First-principles data

Zr2Pt2GaBi in I-42d, (110) biaxial strain, ε = +2% by PET-OMAD-S (machine-learned potential) -> strain energy 11.46 meV atom⁻¹, direction-averaged in-plane stress σ_ip (positive for tension) 4.195 GPa
Cu3Au-type TaIr3 by PBEsol -> C44 277.5 GPa, ν_H 0.237, longitudinal sound velocity v_l (polycrystalline) 5.535 km s⁻¹, S-wave velocity of the polycrystalline material 3.248 km s⁻¹, elastic Debye temperature θ_D 438.2 K
AgSbSe in Pnma, -0.8% uniaxial strain along [001] by B3LYP (remark: doubtful: the run may have ended in a false, metastable or unconverged electronic or spin state) -> theoretical minimum direct energy gap 0.261 eV
SrSnTi2O6 in R3 by MACE-MPA-0 (machine-learned potential) (remark: doubtful: it relaxed to a cell whose proportions differ from the given one's by over 8%) -> V/N 15.7 A^3/atom
Nb3FeCu in Fmmm, (001) biaxial strain, ε = -2.25% by SCAN+rVV10 -> DOS near E_F (about ±0.2 eV) 1.073 states/eV per atom
MgSnP2O8 in C2/m, under biaxial strain of +1% in the (010) plane, other dimensions fixed by B3PW91 -> theoretical bandgap energy 5.11 eV
NiPt5 in P4/mmm by r²SCAN (remark: doubtful) -> magnetic moment 0.52 Bohr magnetons per atom
Hf2V3N5 in P-6m2 by LDA (remark: doubtful: it includes the strain energy of another functional's geometry) -> E_form -1.49 eV/atom
MgCd3Te4 in P-4m2, on the lattice of MgZn3Te4 by HSE06 -> CBM effective mass 0.14 m_e
Ti8W in I4/mmm by HSE06 -> DOS near E_F (about ±0.2 eV) 1.333 states/eV per atom
MoSiO2 in P3m1 by r2SCAN+rVV10 -> unit-cell edge length a 2.741 Å, c-axis lattice parameter 7.043 Å, crystal density 5.655 g/cm^3, average distance from each atom to its closest neighbor 1.888 Å, shortest center-to-vertex distance in the Si coordination polyhedron 1.720 Å, maximum distance from Si to its first-shell neighbors 1.720 Å
ordered Zr0.5Ti3.5AuAg in I4mm, under biaxial strain of +2.25% in the (001) plane, other dimensions fixed by r²SCAN -> DOS near E_F (about ±0.4 eV) 0.708 states/eV per atom, strain energy 12.82 meV atom⁻¹, direction-averaged in-plane stress σ_ip (positive for tension) 5.448 GPa
LiFeSn2O6 in R3, spins 120° spiral by PBEsol -> magnetic moment 0.00 Bohr magnetons per atom
ZnAs2Te in R3m by LDA -> CBM effective mass 0.19 m_e
La4ZnAg5 in Amm2 by PET-MAD-S 1.6 (machine-learned potential) (remark: without LO-TO splitting) -> maximum zone-center phonon frequency (no LO-TO splitting) 171 1/cm
ScMnGa in P4/nmm by HSE06 (remark: doubtful: it includes the strain energy of another functional's geometry) -> E_form -0.25 eV/atom